Q: What does PBEsol on rescaled r2SCAN geometries give for a freestanding 2.25-nm-thick (010)-oriented thin film of titanium disilicide (space group Cmcm, no. 63) (16 atomic planes, Si termination top and bottom, bulk-truncated d<sub>12</sub>(Si–Ti) = 1.99 Å, 300 K, I ∥ [001]) (remark: not checked against measurements)?
A: The ballistic electrical conductance per unit width with a rigid -0.2 eV shift of the Fermi level is 14.5 G₀/nm, the ballistic electrical conductance per unit width with a rigid -0.1 eV shift of the Fermi level is 13.6 G₀/nm, the ballistic electrical conductance per unit width with a rigid +0.1 eV shift of the Fermi level is 13.2 G₀/nm and the ballistic electrical conductance per unit width with a rigid +0.2 eV shift of the Fermi level is 12.9 G₀/nm.

Task: estimate the RPBE on rescaled r2SCAN geometries result for a freestanding 1.05-nm-thick (100)-oriented thin film of Al1 Os1 (space group Pm-3m, no. 221) (7-atomic-layer slab, Al termination on both surfaces, 300 K, current ∥ [011]) (remark: not checked against measurements).
Answer: conductance per unit width in the ballistic limit 12.0 G₀/nm, ballistic conductance normalised to cross-sectional area 0.876 ×10¹⁵ S/m², specific ballistic conductance (G/A) divided by its bulk value 0.657 and σ/σ<sub>bulk</sub> (same constant τ) 0.537

Q: What does DFT-r2SCAN give for a free-standing 2.25 nm thick (100) film of HfN (space group Fm-3m) (10 atomic layers, 300 K, current along [011]) (remark: not checked against measurements)?
A: The conductance per unit width in the ballistic limit is 29.8 G₀/nm, the ballistic conductance normalised to cross-sectional area is 1.02 ×10¹⁵ S/m², the specific ballistic conductance (G/A) divided by its bulk value is 0.887 and the σ/σ<sub>bulk</sub> (same constant τ) is 0.781.

Q: What does RPBE on rescaled r2SCAN geometries give for a freestanding 1.8-nm-thick (10-10)-oriented thin film of Al3 Ni2 (space group P-3m1, no. 164) (16-atomic-layer slab, Al termination on both surfaces, 300 K, current ∥ [1-210]) (remark: not checked against measurements)?
A: The conductance per unit width in the ballistic limit is 11.8 G₀/nm, the ballistic conductance normalised to cross-sectional area is 0.499 ×10¹⁵ S/m², the specific ballistic conductance (G/A) divided by its bulk value is 0.866 and the σ/σ<sub>bulk</sub> (same constant τ) is 0.738.

Q: What does DFT-r2SCAN give for a freestanding 1.32-nm-thick (110)-oriented thin film of Al3 Os2 (space group I4/mmm, no. 139) (6-layer slab at 300 K, current in the [1-10] direction) (remark: not checked against measurements)?
A: The ballistic electrical conductance per unit width with a rigid -0.2 eV shift of the Fermi level is 11.0 G₀/nm, the ballistic electrical conductance per unit width with a rigid -0.1 eV shift of the Fermi level is 11.0 G₀/nm, the ballistic electrical conductance per unit width with a rigid +0.1 eV shift of the Fermi level is 8.08 G₀/nm and the ballistic electrical conductance per unit width with a rigid +0.2 eV shift of the Fermi level is 6.47 G₀/nm.

Q: What does DFT-r2SCAN give for a freestanding 1.21-nm-thick (110)-oriented thin film of metallic rhodium (space group Fm-3m, no. 225) (9 layers of atoms, upper face decorated with ordered hydrogen adatoms (9.8 nm⁻²), J ∥ [1-10], T = 300 K) (remark: not checked against measurements; magnetic here, unlike the bulk, perhaps spuriously; functionals differ widely on its moments)?
A: The ballistic electrical conductance per unit width with a rigid -0.2 eV shift of the Fermi level is 24.6 G₀/nm, the ballistic electrical conductance per unit width with a rigid -0.1 eV shift of the Fermi level is 23.5 G₀/nm, the ballistic electrical conductance per unit width with a rigid +0.1 eV shift of the Fermi level is 24.2 G₀/nm and the ballistic electrical conductance per unit width with a rigid +0.2 eV shift of the Fermi level is 24.9 G₀/nm.

Task: estimate the DFT-r2SCAN result for a free-standing 1.17 nm thick (001) film of TaAs (space group I41md) (8 atomic layers, unlike faces with the top one Ta-terminated, with 8.4 N atoms/nm² adsorbed in an ordered layer on the top face, 300 K, current along the more conductive in-plane <100> axis) (remark: not checked against measurements).
Answer: conductance per unit width in the ballistic limit 5.49 G₀/nm, ballistic conductance normalised to cross-sectional area 0.363 ×10¹⁵ S/m², specific ballistic conductance (G/A) divided by its bulk value 8.89 and σ/σ<sub>bulk</sub> (same constant τ) 6.58

Q: What does PBEsol + non-self-consistent spin-orbit coupling on rescaled r2SCAN geometries give for a freestanding 1.3-nm-thick (0001)-oriented thin film of tantalum mononitride (space group P-6m2, no. 187) (9 atomic layers thick, Ta-terminated top and bottom, top side covered with 6.7 ordered Cl adatoms per nm², current in the [11-20] direction at 300 K) (remark: not checked against measurements; a slightly lower magnetic state may exist; the adsorbed atoms are so close that they probably repel and overlap)?
A: The ballistic electrical conductance per unit width with a rigid -0.2 eV shift of the Fermi level is 6.02 G₀/nm, the ballistic electrical conductance per unit width with a rigid -0.1 eV shift of the Fermi level is 5.36 G₀/nm, the ballistic electrical conductance per unit width with a rigid +0.1 eV shift of the Fermi level is 3.34 G₀/nm and the ballistic electrical conductance per unit width with a rigid +0.2 eV shift of the Fermi level is 3.03 G₀/nm.

Q: What does RPBE on rescaled r2SCAN geometries give for a freestanding 2.97-nm-thick (111)-oriented thin film of tantalum monocarbide (space group Fm-3m, no. 225) (23-atomic-layer slab, Ta termination on both surfaces, 300 K, current ∥ [1-21]) (remark: not checked against measurements)?
A: The conductance per unit width in the ballistic limit is 20.8 G₀/nm, the ballistic conductance normalised to cross-sectional area is 0.539 ×10¹⁵ S/m², the specific ballistic conductance (G/A) divided by its bulk value is 0.494 and the σ/σ<sub>bulk</sub> (same constant τ) is 0.321.

Q: What does PBEsol on rescaled r2SCAN geometries give for a freestanding 0.86-nm-thick (010)-oriented thin film of palladium monosilicide (space group Pnma, no. 62) (5-layer slab at 300 K, current in the [100] direction) (remark: not checked against measurements)?
A: The conductance per unit width in the ballistic limit is 5.55 G₀/nm, the ballistic conductance normalised to cross-sectional area is 0.502 ×10¹⁵ S/m², the specific ballistic conductance (G/A) divided by its bulk value is 0.830 and the σ/σ<sub>bulk</sub> (same constant τ) is 0.419.

Q: What does PBEsol + non-self-consistent spin-orbit coupling on rescaled r2SCAN geometries give for a freestanding 1.76-nm-thick (101)-oriented thin film of ditantalum silicide (space group I4/mcm, no. 140) (27 atomic planes, Ta termination top and bottom, bulk-truncated d<sub>12</sub>(Ta–Si) = 0.34 Å, 300 K, I ∥ [1-1-1]) (remark: not checked against measurements)?
A: The ballistic electrical conductance per unit width with a rigid -0.2 eV shift of the Fermi level is 4.99 G₀/nm, the ballistic electrical conductance per unit width with a rigid -0.1 eV shift of the Fermi level is 4.94 G₀/nm, the ballistic electrical conductance per unit width with a rigid +0.1 eV shift of the Fermi level is 4.57 G₀/nm and the ballistic electrical conductance per unit width with a rigid +0.2 eV shift of the Fermi level is 5.23 G₀/nm.

Q: What does DFT-r2SCAN give for a freestanding 0.7-nm-thick (001)-oriented thin film of diplatinum silicide (space group I4/mmm, no. 139) (5-atomic-layer slab, Si termination on both surfaces, 300 K, current ∥ [010]) (remark: not checked against measurements)?
A: The conductance per unit width in the ballistic limit is 5.76 G₀/nm, the ballistic conductance normalised to cross-sectional area is 0.641 ×10¹⁵ S/m², the specific ballistic conductance (G/A) divided by its bulk value is 1.29 and the σ/σ<sub>bulk</sub> (same constant τ) is 0.785.

Task: estimate the PBEsol on rescaled r2SCAN geometries result for a freestanding 1.09-nm-thick (001)-oriented thin film of hafnium disilicide (space group Cmcm, no. 63) (6-layer slab at 300 K, current in the [1-10] direction) (remark: not checked against measurements).
Answer: conductance per unit width in the ballistic limit 3.96 G₀/nm, ballistic conductance normalised to cross-sectional area 0.283 ×10¹⁵ S/m², specific ballistic conductance (G/A) divided by its bulk value 1.09 and σ/σ<sub>bulk</sub> (same constant τ) 1.21

Task: estimate the DFT-PBEsol result for a free-standing 0.4 nm thick (111) film of Ni (space group Fm-3m) (2 atomic layers, 300 K, current along [10-1]) (remark: not checked against measurements).
Answer: conductance per unit width in the ballistic limit 8.82 G₀/nm, ballistic conductance normalised to cross-sectional area 1.71 ×10¹⁵ S/m², specific ballistic conductance (G/A) divided by its bulk value 0.898, σ/σ<sub>bulk</sub> (same constant τ) 0.962 and majority-spin ballistic conductance fraction G<sub>maj</sub>/(G<sub>maj</sub> + G<sub>min</sub>) 34 %

Q: What does PBEsol on rescaled r2SCAN geometries give for a freestanding 1.16-nm-thick (0001)-oriented thin film of Al3 Ir1 (space group P6<sub>3</sub>/mmc, no. 194) (conduction along [1-100] at 300 K, slab of 9 atomic layers cleaved to leave Al 1.32 Å above the underlying Al/Ir plane on each face) (remark: not checked against measurements)?
A: The ballistic electrical conductance per unit width with a rigid -0.2 eV shift of the Fermi level is 6.89 G₀/nm, the ballistic electrical conductance per unit width with a rigid -0.1 eV shift of the Fermi level is 6.62 G₀/nm, the ballistic electrical conductance per unit width with a rigid +0.1 eV shift of the Fermi level is 5.53 G₀/nm and the ballistic electrical conductance per unit width with a rigid +0.2 eV shift of the Fermi level is 5.63 G₀/nm.

Q: What does PBEsol on rescaled r2SCAN geometries give for a freestanding 0.5-nm-thick (100)-oriented thin film of Al2 Sc1 (space group Fd-3m, no. 227) (5 atomic layers, Al-terminated on both faces, 300 K, current along the more conductive in-plane <110> axis) (remark: not checked against measurements)?
A: The ballistic electrical conductance per unit width with a rigid -0.2 eV shift of the Fermi level is 3.70 G₀/nm, the ballistic electrical conductance per unit width with a rigid -0.1 eV shift of the Fermi level is 3.51 G₀/nm, the ballistic electrical conductance per unit width with a rigid +0.1 eV shift of the Fermi level is 2.72 G₀/nm and the ballistic electrical conductance per unit width with a rigid +0.2 eV shift of the Fermi level is 2.73 G₀/nm.

Q: What does PBEsol + non-self-consistent spin-orbit coupling on rescaled r2SCAN geometries give for a freestanding 0.73-nm-thick (100)-oriented thin film of osmium monosilicide (space group Pm-3m, no. 221) (5-atomic-layer slab, Si termination on both surfaces, 300 K, current ∥ [011]) (remark: not checked against measurements; a lower magnetic state may have been missed; functionals differ widely on its moments)?
A: The ballistic electrical conductance per unit width with a rigid -0.2 eV shift of the Fermi level is 8.30 G₀/nm, the ballistic electrical conductance per unit width with a rigid -0.1 eV shift of the Fermi level is 8.64 G₀/nm, the ballistic electrical conductance per unit width with a rigid +0.1 eV shift of the Fermi level is 6.90 G₀/nm and the ballistic electrical conductance per unit width with a rigid +0.2 eV shift of the Fermi level is 7.41 G₀/nm.

Q: What does PBEsol on rescaled r2SCAN geometries give for a freestanding 0.71-nm-thick (0001)-oriented thin film of tungsten carbide (space group P-6m2, no. 187) (5 atomic layers thick, W-terminated top and bottom, top side covered with 6.8 ordered O adatoms per nm², current in the [11-20] direction at 300 K) (remark: not checked against measurements)?
A: The conductance per unit width in the ballistic limit is 4.49 G₀/nm, the ballistic conductance normalised to cross-sectional area is 0.493 ×10¹⁵ S/m², the specific ballistic conductance (G/A) divided by its bulk value is 1.62, the σ/σ<sub>bulk</sub> (same constant τ) is 1.46 and the ballistic conductance relative to the clean film along the same crystal direction is 0.780.

Q: What does DFT-r2SCAN give for a freestanding 2.97-nm-thick (112)-oriented thin film of titanium trialuminide (space group I4/mmm, no. 139) (D0₂₂ structure, 13 atomic layers, 300 K, current along [1-10]) (remark: not checked against measurements; magnetic here, unlike the bulk, perhaps spuriously; functionals differ widely on its moments)?
A: The ballistic electrical conductance per unit width with a rigid -0.2 eV shift of the Fermi level is 12.9 G₀/nm, the ballistic electrical conductance per unit width with a rigid -0.1 eV shift of the Fermi level is 12.7 G₀/nm, the ballistic electrical conductance per unit width with a rigid +0.1 eV shift of the Fermi level is 11.1 G₀/nm and the ballistic electrical conductance per unit width with a rigid +0.2 eV shift of the Fermi level is 10.7 G₀/nm.

Task: estimate the DFT-r2SCAN result for a freestanding 1.12-nm-thick (110)-oriented thin film of tungsten (space group Im-3m, no. 229) (5 layers of atoms, upper face decorated with ordered hydrogen adatoms (7 nm⁻²), J ∥ [001], T = 300 K) (remark: not checked against measurements).
Answer: ballistic electrical conductance per unit width with a rigid -0.2 eV shift of the Fermi level 13.0 G₀/nm, ballistic electrical conductance per unit width with a rigid -0.1 eV shift of the Fermi level 14.1 G₀/nm, ballistic electrical conductance per unit width with a rigid +0.1 eV shift of the Fermi level 15.2 G₀/nm and ballistic electrical conductance per unit width with a rigid +0.2 eV shift of the Fermi level 16.3 G₀/nm

Q: What does PBEsol on rescaled r2SCAN geometries give for a freestanding 1.16-nm-thick (111)-oriented thin film of titanium aluminide (space group P4/mmm, no. 123) (5 atomic layers thick, transport along [11-2] at 300 K, indices refer to the four-atom unit cell) (remark: not checked against measurements)?
A: The ballistic electrical conductance per unit width with a rigid -0.2 eV shift of the Fermi level is 8.06 G₀/nm, the ballistic electrical conductance per unit width with a rigid -0.1 eV shift of the Fermi level is 7.80 G₀/nm, the ballistic electrical conductance per unit width with a rigid +0.1 eV shift of the Fermi level is 7.19 G₀/nm and the ballistic electrical conductance per unit width with a rigid +0.2 eV shift of the Fermi level is 7.54 G₀/nm.

Task: estimate the DFT-PBEsol result for a free-standing 2.38 nm thick (0001) film of Co (space group P63/mmc) (12 atomic layers, 300 K, current along [11-20]) (remark: not checked against measurements).
Answer: conductance per unit width in the ballistic limit 34.8 G₀/nm, ballistic conductance normalised to cross-sectional area 1.14 ×10¹⁵ S/m², specific ballistic conductance (G/A) divided by its bulk value 1.02, σ/σ<sub>bulk</sub> (same constant τ) 1.04 and majority-spin ballistic conductance fraction G<sub>maj</sub>/(G<sub>maj</sub> + G<sub>min</sub>) 44 %

Q: What does RPBE on rescaled r2SCAN geometries give for a freestanding 1.14-nm-thick (110)-oriented thin film of copper (space group Fm-3m, no. 225) (9 layers of atoms, upper face decorated with ordered chlorine adatoms (5.5 nm⁻²), J ∥ [001], T = 300 K) (remark: not checked against measurements)?
A: The ballistic electrical conductance per unit width with a rigid -0.2 eV shift of the Fermi level is 10.2 G₀/nm, the ballistic electrical conductance per unit width with a rigid -0.1 eV shift of the Fermi level is 10.9 G₀/nm, the ballistic electrical conductance per unit width with a rigid +0.1 eV shift of the Fermi level is 11.0 G₀/nm and the ballistic electrical conductance per unit width with a rigid +0.2 eV shift of the Fermi level is 11.2 G₀/nm.

Q: What does RPBE on rescaled r2SCAN geometries give for a freestanding 0.66-nm-thick (112)-oriented thin film of niobium phosphide (space group I4<sub>1</sub>md, no. 109) (thickness: 6 atomic layers, non-equivalent faces, top termination: Nb, top-side adsorbate: Cl (ordered, 3.4 atoms/nm²), T = 300 K, J ∥ [1-10]) (remark: not checked against measurements; functionals differ widely on its moments)?
A: The ballistic electrical conductance per unit width with a rigid -0.2 eV shift of the Fermi level is 1.37 G₀/nm, the ballistic electrical conductance per unit width with a rigid -0.1 eV shift of the Fermi level is 1.75 G₀/nm, the ballistic electrical conductance per unit width with a rigid +0.1 eV shift of the Fermi level is 2.98 G₀/nm and the ballistic electrical conductance per unit width with a rigid +0.2 eV shift of the Fermi level is 3.22 G₀/nm.

Task: estimate the PBEsol on rescaled r2SCAN geometries result for a freestanding 1.1-nm-thick (100)-oriented thin film of copper dialuminide (space group I4/mcm, no. 140) (11 atomic planes, both surfaces truncated at the Al plane 1.09 Å above the next Al plane, ordered array of 3.5 N adatoms per nm² on the upper surface, current in the [010] direction at 300 K) (remark: not checked against measurements; partly reconstructed from the ideal cut).
Answer: ballistic electrical conductance per unit width with a rigid -0.2 eV shift of the Fermi level 8.26 G₀/nm, ballistic electrical conductance per unit width with a rigid -0.1 eV shift of the Fermi level 8.54 G₀/nm, ballistic electrical conductance per unit width with a rigid +0.1 eV shift of the Fermi level 8.09 G₀/nm and ballistic electrical conductance per unit width with a rigid +0.2 eV shift of the Fermi level 7.95 G₀/nm

Task: estimate the PBEsol + non-self-consistent spin-orbit coupling on rescaled r2SCAN geometries result for a freestanding 3.96-nm-thick (010)-oriented thin film of zirconium disilicide (space group Cmcm, no. 63) (26 atomic planes, Si termination top and bottom, bulk-truncated d<sub>12</sub>(Si–Zr) = 2.14 Å, 300 K, I ∥ [001]) (remark: not checked against measurements).
Answer: ballistic electrical conductance per unit width with a rigid -0.2 eV shift of the Fermi level 19.3 G₀/nm, ballistic electrical conductance per unit width with a rigid -0.1 eV shift of the Fermi level 19.7 G₀/nm, ballistic electrical conductance per unit width with a rigid +0.1 eV shift of the Fermi level 19.3 G₀/nm and ballistic electrical conductance per unit width with a rigid +0.2 eV shift of the Fermi level 19.2 G₀/nm

Q: What does PBEsol + non-self-consistent spin-orbit coupling on rescaled r2SCAN geometries give for a free-standing 1.13 nm thick (10-11) film of TaSi2 (space group P6222) (29 atomic layers, both faces Si-terminated and cut 0.67 Å above the next Si layer, 300 K, current along [11-2-3]) (remark: not checked against measurements)?
A: The conductance per unit width in the ballistic limit is 3.81 G₀/nm, the ballistic conductance normalised to cross-sectional area is 0.262 ×10¹⁵ S/m², the specific ballistic conductance (G/A) divided by its bulk value is 0.695 and the σ/σ<sub>bulk</sub> (same constant τ) is 0.308.

Q: What does PBEsol on rescaled r2SCAN geometries give for a freestanding 2.35-nm-thick (112)-oriented thin film of Al3 Hf1 (space group I4/mmm, no. 139) (D0₂₂ structure, 10 atomic layers, 300 K, current along [1-10]) (remark: not checked against measurements)?
A: The conductance per unit width in the ballistic limit is 9.06 G₀/nm, the ballistic conductance normalised to cross-sectional area is 0.299 ×10¹⁵ S/m², the specific ballistic conductance (G/A) divided by its bulk value is 0.647 and the σ/σ<sub>bulk</sub> (same constant τ) is 0.368.

Q: What does PBEsol on rescaled r2SCAN geometries give for a freestanding 1.88-nm-thick (001)-oriented thin film of iridium monosilicide (space group Pnma, no. 62) (24 atomic planes, Si termination top and bottom, bulk-truncated d<sub>12</sub>(Si–Ir) = 0.89 Å, 300 K, I ∥ [010]) (remark: not checked against measurements)?
A: The ballistic electrical conductance per unit width with a rigid -0.2 eV shift of the Fermi level is 13.8 G₀/nm, the ballistic electrical conductance per unit width with a rigid -0.1 eV shift of the Fermi level is 14.7 G₀/nm, the ballistic electrical conductance per unit width with a rigid +0.1 eV shift of the Fermi level is 15.6 G₀/nm and the ballistic electrical conductance per unit width with a rigid +0.2 eV shift of the Fermi level is 15.8 G₀/nm.

Task: estimate the RPBE on rescaled r2SCAN geometries result for a freestanding 3.01-nm-thick (0001)-oriented thin film of titanium (space group P6<sub>3</sub>/mmc, no. 194) (13-layer slab at 300 K, current in the [1-100] direction) (remark: not checked against measurements; functionals differ widely on its moments).
Answer: conductance per unit width in the ballistic limit 23.3 G₀/nm, ballistic conductance normalised to cross-sectional area 0.593 ×10¹⁵ S/m², specific ballistic conductance (G/A) divided by its bulk value 0.987, σ/σ<sub>bulk</sub> (same constant τ) 0.871 and majority-spin ballistic conductance fraction G<sub>maj</sub>/(G<sub>maj</sub> + G<sub>min</sub>) 51 %

Task: estimate the DFT-r2SCAN result for a free-standing 2.45 nm thick (0001) film of Ta2N (space group P-3m1) (15 atomic layers, both faces Ta-terminated and cut 1.26 Å above the next N layer, 300 K, current along [1-100]) (remark: not checked against measurements).
Answer: conductance per unit width in the ballistic limit 16.5 G₀/nm, ballistic conductance normalised to cross-sectional area 0.522 ×10¹⁵ S/m², specific ballistic conductance (G/A) divided by its bulk value 0.740 and σ/σ<sub>bulk</sub> (same constant τ) 0.598

Q: What does RPBE on rescaled r2SCAN geometries give for a freestanding 2.9-nm-thick (100)-oriented thin film of purple gold (space group Fm-3m, no. 225) (19-atomic-layer slab, Al termination on both surfaces, 300 K, current ∥ [001]) (remark: not checked against measurements)?
A: The conductance per unit width in the ballistic limit is 28.5 G₀/nm, the ballistic conductance normalised to cross-sectional area is 0.750 ×10¹⁵ S/m², the specific ballistic conductance (G/A) divided by its bulk value is 1.03 and the σ/σ<sub>bulk</sub> (same constant τ) is 0.869.